Calculated properties

compound  space group  case  method  remark  result
Ga$_3$AlN$_3$As  P3m1  -  r2SCAN  -  electronic density of states near the Fermi level (within about 0.2 eV) 0.109 states/eV per atom
Ir$_4$Ni  R$\bar{3}$m  -  LDA  -  electronic density of states near the Fermi level (within about 0.2 eV) 1.190 states/eV per atom
MAX-phase V$_2$CGe  -  strained +3.38% in shear between [1$\bar{1}$00] and [11$\bar{2}$0]  LDA  -  electronic density of states near the Fermi level (within about 0.2 eV) 0.641 states/eV per atom; strain energy 4.068 meV atom⁻¹; shear stress 3.350 GPa
WMoSiGe$_3$  Amm2  -  EV93  -  electronic density of states near the Fermi level (within about 0.2 eV) 0.148 states/eV per atom
PbSn  Pmna  -  vdW-DF-cx  -  electronic density of states near the Fermi level (within about 0.2 eV) 0.201 states/eV per atom
BaPdCuGa  R3m  -  HSE06  -  electronic density of states near the Fermi level (within about 0.2 eV) 0.543 states/eV per atom; mean magnitude of the group velocity on the Fermi surface 5.719 10⁵ m/s
Co2GaGe  Fm-3m  +3% biaxial strain in the (001) plane  PBEsol  -  electronic density of states near the Fermi level (within about 0.2 eV) 0.490 states/eV per atom; mean magnitude of the group velocity on the Fermi surface 3.801 10⁵ m/s; spin polarization near E$_F$ 19.99 %; largest atomic spin magnetic moment 0.639 Bohr magnetons; strain energy 16.05 meV atom⁻¹; average in-plane stress (σ$_{xx}$ + σ$_{yy}$)/2 (tensile > 0) 7.103 GPa
BaCaMg  I4mm  +2% biaxial strain in (110), no Poisson relaxation  PBEsol  -  electronic density of states near the Fermi level (within about 0.2 eV) 1.084 states/eV per atom; mean magnitude of the group velocity on the Fermi surface 3.201 10⁵ m/s; strain energy 4.308 meV atom⁻¹; average in-plane stress (σ$_{xx}$ + σ$_{yy}$)/2 (tensile > 0) 0.803 GPa
CrSi$_2$ (chromium disilicide)  I4/mmm  -  LDA  -  electronic density of states near the Fermi level (within about 0.2 eV) 0.096 states/eV per atom
Mg3GaO  Pm-3m  -  HSE06  -  electronic density of states near the Fermi level (within about 0.2 eV) 0.242 states/eV per atom
ScIrAg$_6$  Fm$\bar{3}$m  -  r2SCAN  doubtful  electronic density of states near the Fermi level (within about 0.2 eV) 0.480 states/eV per atom
beta-MoGe2  I4/mmm  +0.8% uniaxial strain along [001]  r2SCAN  -  electronic density of states near the Fermi level (within about 0.2 eV) 0.174 states/eV per atom; mean magnitude of the group velocity on the Fermi surface 4.169 10⁵ m/s; strain energy 1.085 meV atom⁻¹; axial stress under uniaxial loading (tensile positive) 2.629 GPa